{"formula": "gaseous Zr(allyl)Cl3", "case": "name: (allyl)trichlorozirconium", "xc": "binary-encounter-Bethe (BEB) theory on Hartree-Fock orbitals with an ωB97M-V threshold", "remark": "not checked against measurements; Hartree-Fock's electronic state may differ from DFT's", "⟨σ_ion v⟩ for Maxwellian electrons at kT_e = 2 eV [m³/s]": 4e-16, "⟨σ_ion v⟩ for Maxwellian electrons at kT_e = 3 eV [m³/s]": 3.5e-15, "⟨σ_ion v⟩ for Maxwellian electrons at kT_e = 5 eV [m³/s]": 2.4e-14, "⟨σ_ion v⟩ for Maxwellian electrons at kT_e = 10 eV [m³/s]": 1.3e-13}
{"formula": "non-crystalline In–Ga–Zn oxide with [In]:[Ga]:[Zn] = 3:1:1", "case": "Ga atom (bonded to 4 O; 3.86 Å from the defect) at an O vacancy (charge +2; the missing O was bonded to 4 In; nearest metals In at 2.4 Å, Ga at 2.4 Å, In at 2.6 Å, In at 2.7 Å and In at 2.7 Å)", "xc": "LAK on r²SCAN geometries", "remark": "such values missed their lab check; a learned potential made the glass; the structure isn't a minimum in HSE06", "⁷¹Ga C_Q [MHz]": 17.4}
{"formula": "Ge(100)-(2×1), with one SH and one H on each dimer, and every SH on the same side of the row", "case": "recoil ejection of SH from the surface, COM kick to SH along the outward normal, 1 S-Ge bond to slab, group's S at depth 0.23 Å from topmost atom, A_cell = 1.28 nm², T = 0 K", "xc": "r²SCAN molecular dynamics", "remark": "this method missed its lab check on differences between elements' cohesive energies", "E_th for recoil ejection [eV]": 3.24, "threshold recoil energy normalized to the frozen-atom removal energy": 1.09}
{"formula": "the aqueous equilibrium [Au(H2O)2]⁺ + Cl⁻ ⇌ [AuCl(H2O)] + H2O", "xc": "r²SCAN-D4/SMD//B3LYP-D4 with no outer waters", "remark": "the same calculation in ωB97M-V/SMD missed its lab check; the method's mean absolute error on like measurements is 8.8 log units", "log10 of the association constant at 25 °C": 19.7}
{"formula": "cobalt monosilicide", "sg": "No. 198", "case": "random substitution of silicon by cobalt, defect site fraction 6.2/100 overall, 12% on Si sites, spin-polarized with FM initial guess", "xc": "PBEsol", "site-averaged absolute magnetic moment [Bohr magnetons]": 0.19, "max. abs. site magnetic moment [Bohr magnetons]": 1.65}
{"formula": "clean Mo(110) surface", "case": "reaction HCOOH → O2CH* + H* (by O-H scission), lateral cell area: 1.12 nm²", "xc": "r²SCAN+rVV10", "remark": "this method missed its lab check on barriers", "barrier height measured from the adsorbed state [eV]": 0.62, "energy of the transition state with respect to the separated reactants [eV]": -1.32}
{"formula": "Co(0001) clean surface", "case": "reaction MoF6 → MoF5* + F* (dissociative adsorption), 0.84 nm² slab cell", "xc": "r²SCAN+rVV10", "remark": "this method missed its lab check on barriers; a higher saddle may lie on the way; the saddle covers only a later part of the step", "activation energy from the start of the reaction path [eV]": 0.03, "E_TS − E(separated reactants) [eV]": -1.83, "reverse barrier [eV]": 0.21, "overall kinetic barrier (largest cumulative energy climb between any state and a later one) [eV]": 0.03}
{"formula": "OSG (SiCOH) with one methyl group per three Si atoms (modeled as Si30C10O55H30)", "case": "reaction Si-CH3 + NH3 → Si-NH2 + CH4 of one molecule with one Si-CH3 bond, scission of one 1.83 Å bond chosen for its low-energy product, with 3 O and 1 C around the attacked silicon and 3 H and 1 Si around the leaving carbon, whose other bonds lie 109°, 112° and 113° from it", "xc": "r²SCAN on r²SCAN+rVV10 geometries", "remark": "barely checked against measurements; the glass is a bond-switching model; probably about 0.2 eV too low, to judge by coupled cluster on molecules", "reaction barrier measured from the free molecule and the empty glass [eV]": 2.23, "reaction barrier measured from the molecule's most stable state beside the bond [eV]": 2.03}
{"formula": "fourth transition state in the aqueous cleavage of the Si-Si bond of SiH-Si at a corner of a ten-atom cage cut from silicon and capped with H, as on a (111) face (a cluster model of silicon) by F⁻", "case": "3 further explicit waters, etchant at 1 mol/L, associative path; at this point: H transfer", "xc": "ωB97M-V/SMD//B3LYP-D4", "q_IAO(central Si) [e]": 0.78, "q_IAO(leaving Si) [e]": -0.07}
{"formula": "amorphous Al2O3 film surface with an areal OH density of 7.2/nm²", "case": "H2 adsorbed on a full inhibitor layer of butylphosphonic acid (bound by BuPO3H2 + OH* → PC4H10O3* + H2O; 5.4 per nm²), lateral cell area: 1.11 nm²", "xc": "r²SCAN+rVV10", "remark": "one patch of a glass that a learned potential made; the reference surface relaxed to a lower form; the slab has a lower form", "change in the cell's dipole moment on adsorption (positive if its positive end points outward) [e Å]": -0.01, "shift in the adsorption energy due to zero-point vibrations [eV]": 0.06, "entropy change upon adsorption within the harmonic approximation, T = 250 °C, p = 1 bar [J/(mol K)]": -71}
{"formula": "indium gallium zinc oxide", "sg": "No. 160", "case": "barium replacing indium (BaIn)", "xc": "r2SCAN", "distance between Ba and its nearest neighbor O in the 0 charge state [Å]": 2.42, "off-centre displacement of the Ba atom at charge 0 [Å]": 0.42, "distance between Ba and its nearest neighbor O in the -1 charge state [Å]": 2.49, "off-centre displacement of the Ba atom at charge -1 [Å]": 0.48}
{"formula": "polar orthorhombic (Pca21) HfO2 with Si on 6.25% of the cation sites", "case": "stress-free, one quasi-random Hf30Si2O64 cell, uniform polarization reversal with oxygen crossing the cation planes, through Pbcm", "xc": "HSE06 on r²SCAN+rVV10 geometries", "calculated band gap (at the transition state) [eV]": 5.71}
{"formula": "clean m-HfO2(-111)", "case": "F atom (in C4F5; bonded to C; F-C 1.38 Å; one of 2 alike) of reacted hexafluorobutadiene (split into C4F5 (on Hf and O) and F (on Hf)), coverage 0.76 × 10¹⁴ cm⁻²", "xc": "r²SCAN ΔSCF on r²SCAN+rVV10 geometries", "remark": "its lab check passed, but had no case like this; other products may be lower", "F 1s core-electron binding energy (CEBE) from the adsorbate-free substrate's vacuum level on a scale anchored to one measured line [eV]": 692.04}
{"formula": "interstitial H near the interface of HfO2/SiO2 on Si(110)", "case": "2.7 Å into the amorphous SiO2 from interface 4, the lower (110) face of Si against SiO2, bonded to 1 O at charge +1, bonded to 1 H at charge -1", "xc": "r2SCAN", "remark": "one site in one model; the defect moves or rebonds away from this site; its depth differs with its charge; the same calculation in HSE06 missed its lab check", "effective correlation energy U for defect charge q = 0 [eV]": 0.13}
{"formula": "a-Si3N4 with 4.3 NH2/nm² and 4.3 NH/nm²", "case": "reaction RuO4 → RuO4* (in which the surface's Si-N bond parts) at a full inhibitor layer of acetylacetone (enol) (bound by Hacac + NH2* → C5H7O2* + NH3; 3.4 per nm²), less one molecule per cell,, lateral cell area 1.16 nm², under 10 Pa of gas", "xc": "transition-state theory on optB88-vdW//r²SCAN+rVV10", "remark": "not checked against measurements; from a constrained structure, not a true saddle; its edge-sharing tetrahedra may be unusually reactive; one patch of a glass that a learned potential made; other bonds change too; the final products' energy is unknown; the slab has a lower form; with estimated vibrations", "log10 of the site-normalised net rate (s⁻¹) at 150 °C, parallel reactions not considered": -43.6, "log10 of the site-normalised net rate (s⁻¹) at 250 °C, parallel reactions not considered": -35.1, "log10 of the site-normalised net rate (s⁻¹) at 350 °C, parallel reactions not considered": -29.3}
{"formula": "gas-phase dissociative ionization e⁻ + Zr(NH2)(NMe2) → Zr(NH2)⁺ + NMe2 + 2 e⁻", "xc": "r²SCAN-D4//ωB97X-D3(BJ)", "remark": "not checked against measurements; a ground state's spin is unsure", "0 K thermochemical limit for the reaction [eV]": 9.66}
{"formula": "gaseous Te(OH)(OiPr)", "case": "name: hydroxo(isopropoxo)tellurium", "xc": "ωB97M-V//ωB97X-D3(BJ)", "weight of Te-centered 5p orbitals in the relaxed anion's excess-electron orbital [%]": 90, "weight of O-centered 2p orbitals in the relaxed anion's excess-electron orbital [%]": 8, "r_rms of the extra electron's orbital in the relaxed anion [Å]": 1.7}
{"formula": "Al(CH3)2* + ScCl3* → Al(CH3)2Cl* + ScCl2* step on the (111) surface of Al3Sc with mixed Al/Sc termination", "xc": "optB88-vdW//rev-vdW-DF2", "remark": "the same calculation in rev-vdW-DF2 missed its lab check; the saddle is only one stage's, and another may be higher; DFT didn't follow the whole path", "E_TS − E_IS, with the reactants adsorbed separately as the initial state [eV]": 1.05}
{"formula": "hydroxylated m-ZrO2(-111) surface (4.5 bridging OH/nm²)", "case": "reaction HfCl4 → HfCl3* + Cl*, lateral cell area: 1.33 nm²", "xc": "rev-vdW-DF2//r²SCAN+rVV10", "remark": "not checked against measurements; the product is barely a minimum", "ΔE, separated reactants → adsorbed products [eV]": -1.68}
{"formula": "gaseous TaCl5(OH2)", "case": "name: aquapentachlorotantalum", "xc": "ωB97X-D3(BJ)", "largest ∠Cl–Ta–O [°]": 178}
{"formula": "diamond cubic Si", "sg": "Fd-3m", "case": "N on Si's site next to Pt on Si's site, charge 0, spin 1/2, about C1 symmetry, nucleus: Pt with 3 Si at 2.33 to 2.37 Å and 1 N at 2.48 Å, part of the defect and with the most spin", "xc": "r²SCAN on HSE06 geometries", "remark": "this charge is never the stable one", "local spin population from Voronoi analysis [electrons]": 0.239}
{"formula": "Zn/Nb co-substituted GaN in the layered hexagonal phase, kept flat, with cation-site fractions of 25% and 12.5%, respectively", "case": "fully relaxed, single Ga30Zn12Nb6N48 SQS", "xc": "r²SCAN+rVV10", "ECN of Ga": 3.8, "d_mean(Ga), bond length [Å]": 1.959, "ECN of Nb": 3.9, "d_mean(Nb), bond length [Å]": 1.982, "ECN of Zn": 3.5, "d_mean(Zn), bond length [Å]": 2.008}
{"formula": "polar orthorhombic (Pca21) HfO2 with Be on 6.25% of the cation sites and compensating vacancies on 3.12% of the O sites", "case": "stress-free, one quasi-random Hf30Be2O62 cell, uniform polarization reversal with the polar and spacer layers swapping roles", "xc": "r²SCAN+rVV10", "remark": "not checked against measurements; another path to the same state is lower", "ferroelectric switching barrier [meV per formula unit]": 74.7}
{"formula": "amorphous In-Ga-Zn oxide (In:Ga:Zn = 1:3:6)", "case": "O atom (bonded to 1 In and 3 Zn at 1.97 to 2.10 Å), defect-free, quenched sample 1", "xc": "r2SCAN", "remark": "such values missed their lab check; a learned potential made the glass; the sign means little, as η is near 1", "NQCC C_Q for ¹⁷O [MHz]": -2.29, "asymmetry parameter η of the electric field gradient tensor": 0.94}